Calculated properties

[PBEsol+DMFT] CoNi2Zn (I4/mmm), (100) surface, 5.3 Å film: highest long-lived on-site d-electron moment in the paramagnetic (PM) phase = 1.758 μB, largest instantaneous d-electron local moment = 1.902 μB
[PBEsol+DMFT] monoclinic Ti2HgBr4 (C2/m), neutral Br vacancy (site 2 of 2), 28-atom cell: highest long-lived on-site d-electron moment in the paramagnetic (PM) phase = 0.353 μB, largest instantaneous d-electron local moment = 1.621 μB
[PBEsol+DMFT] LaMn2BSi2 (P4/mmm), neutral La vacancy, 24-atom cell: highest long-lived on-site d-electron moment in the paramagnetic (PM) phase = 0.984 μB, largest instantaneous d-electron local moment = 2.110 μB
[PBEsol+DMFT] TaCoAl2 (P4/mmm), (110) surface, 10.0 Å film: highest long-lived on-site d-electron moment in the paramagnetic (PM) phase = 0.527 μB, largest instantaneous d-electron local moment = 1.416 μB, mass enhancement m*/m = 1.543
[PBEsol+DMFT] Ru2Co5, (0001) thin film, about 14 Å thick ({111} on the underlying cubic axes), with Fe for the outermost Ru: highest long-lived on-site d-electron moment in the paramagnetic (PM) phase = 2.321 μB, largest instantaneous d-electron local moment = 2.662 μB
[PBEsol+DMFT] trigonal Ru2CoAg (P3m1): highest long-lived on-site d-electron moment in the paramagnetic (PM) phase = 0.707 μB, largest instantaneous d-electron local moment = 1.616 μB, mass enhancement m*/m = 1.705
[PBEsol+DMFT] cubic LiCu3MnSe4 (P-43m), neutral Cu vacancy, 36-atom cell: highest long-lived on-site d-electron moment in the paramagnetic (PM) phase = 3.748 μB, largest instantaneous d-electron local moment = 3.902 μB
[PBEsol+DMFT] tetragonal Ba2CuSi2O7 (P-42_1m), N at the O position (site 1 of 3), 1 in 28: highest long-lived on-site d-electron moment in the paramagnetic (PM) phase = 0.964 μB, largest instantaneous d-electron local moment = 0.988 μB
[PBEsol+DMFT] tetragonal MnPdP(100) surface (P4/nmm), 3.6 Å film: highest long-lived on-site d-electron moment in the paramagnetic (PM) phase = 3.641 μB, largest instantaneous d-electron local moment = 3.770 μB
[PBEsol+DMFT] cubic ZrRuFeSn (F-43m), neutral Sn vacancy, 32-atom cell: highest long-lived on-site d-electron moment in the paramagnetic (PM) phase = 0.913 μB, largest instantaneous d-electron local moment = 1.922 μB
[PBEsol+DMFT] tetragonal Hf2TiNi (P4/mmm): highest long-lived on-site d-electron moment in the paramagnetic (PM) phase = 0.147 μB, largest instantaneous d-electron local moment = 1.639 μB
[PBEsol+DMFT] K4PdP2S8 (P-1): highest long-lived on-site d-electron moment in the paramagnetic (PM) phase = 0.016 μB, largest instantaneous d-electron local moment = 0.808 μB